formula; symmetry; method; remark; net magnetization [μB/atom]
La2TiO5; Cmcm; HSE; -; 0.00
TmPd6Bi; Fm-3m; r²SCAN; 4f moments left out; 0.00
WAl3; I4/mmm, tetragonal; r²SCAN; -; 0.00
Fe6AlGe; P4/mmm, tetragonal; r²SCAN; -; 1.44
Li4Ni3Ti3Sb2O16; P1, triclinic; r2SCAN+U; -; 0.00
CaMnI4; C2/m; r2SCAN+rVV10; -; 0.00
CoNbO4; C2/m, monoclinic; r²SCAN; -; 0.00
Cr5B3; I4/mcm, tetragonal; r²SCAN; -; 0.00
Y20InSi11; Amm2; r²SCAN; -; 0.00
Cu2SiSe2S; Cmc21, orthorhombic; r2SCANh; -; 0.00
La6CoIn2; C2/m, monoclinic; r²SCAN; -; 0.00
Sr2MoO4; Cmce; r2SCAN+U; -; 0.00
Cu16Fe9Si7Se32; C2, monoclinic; r²SCAN; the magnetic order is undecided; 0.00
NbPt2; Immm, orthorhombic; r²SCAN; -; 0.00
Bi15InO24; P1, triclinic; r2SCANh; -; 0.00
SrAg8Cd15Al8S32; I-4, tetragonal; r2SCANh; -; 0.00